First-principles data

According to DFT-PBE, CoPt₂Ni (space group Pmmm, orthorhombic) has a total magnetic moment per atom of 0.81 μ_B/atom. According to DFT-r2SCAN, CuV₂As₂O₁₀ (space group P2₁/c, monoclinic) has a total magnetic moment per atom of 0.07 μ_B/atom.